Computed values

Ni2In3, slab cut parallel to the (0001) plane, thickness of about 11 Å, with substitution of the outermost In by Ag | PBEsol+SOC | density of states within about 0.2 eV of the Fermi level 0.574 states/eV per atom
NbWS4 (C2/m), two-dimensional crystal, 2-layer | DFT (LDA) | density of states within about 0.2 eV of the Fermi level 0.463 states/eV per atom
NiCu5 (C2/m), (100) face, 18.4-Å-thick slab | DFT (PBEsol) | density of states within about 0.2 eV of the Fermi level 0.477 states/eV per atom
ZnSiCS (R3m) | r2SCAN+D3(BJ) | density of states within about 0.2 eV of the Fermi level 0.168 states/eV per atom | mean Fermi velocity 3.173 10⁵ m/s
CuSnO2 (P4mm), two-dimensional crystal, number of layers: 1 | r2SCAN+D3(BJ) (remark: doubtful) | density of states within about 0.2 eV of the Fermi level 0.213 states/eV per atom
TiTaC (R3m), (11-20) surface, 7.7 Å film | DFT (PBEsol) | density of states within about 0.2 eV of the Fermi level 0.910 states/eV per atom
Nb2WCrN2 (P4mm), (110) face, 8.7-Å-thick slab | DFT (PBEsol) (remark: doubtful) | density of states within about 0.2 eV of the Fermi level 0.480 states/eV per atom
strontium iron arsenide (I4/mmm) | WC (remark: doubtful) | density of states within about 0.2 eV of the Fermi level 0.625 states/eV per atom
elemental ruthenium, (10-10) face, 4.6-Å-thick slab | DFT (LDA) | density of states within about 0.2 eV of the Fermi level 1.423 states/eV per atom
fluorite-type nickel disilicide, (311) face, 8.1-Å-thick slab | vdW-DF2 | density of states within about 0.2 eV of the Fermi level 0.265 states/eV per atom
CoCuSi2 (Pmc21), (010) surface, 17.3 Å film | DFT (PBE) | density of states within about 0.2 eV of the Fermi level 0.447 states/eV per atom
calcium pernitride (I4/mmm) | DFT (r2SCAN) | density of states within about 0.2 eV of the Fermi level 0.437 states/eV per atom | mean Fermi velocity 5.554 10⁵ m/s
CoNiSi2, (110) film, about 9 Å thick ({110} on the underlying tetragonal axes), with Au for the outermost Co | DFT (r2SCAN) | density of states within about 0.2 eV of the Fermi level 0.266 states/eV per atom
ordered PdGe0.5Si0.5 (Pmn21), (100) face, 5.2-Å-thick slab | DFT (PBE) | density of states within about 0.2 eV of the Fermi level 0.383 states/eV per atom
zirconium(III) nitride, slab cut parallel to the (10-10) plane, thickness of about 8 Å, with substitution of the outermost Zr by Hf | r2SCAN+rVV10 | density of states within about 0.2 eV of the Fermi level 0.358 states/eV per atom
TiSi2-type titanium digermanide, (001) face, 11.0-Å-thick slab | DFT (PBEsol) | density of states within about 0.2 eV of the Fermi level 0.749 states/eV per atom